Simulation summary

monoclinic ZrGe2SiO8 (C2) | DFT (PBE) | average nearest-neighbor distance at the 4-coordinate Zr site: 1.966 Å
monoclinic Zr2Cd2P3Cl3 (C2/m) | PBE+D3(BJ) | average nearest-neighbor distance at the 4-coordinate Zr site: 2.545 Å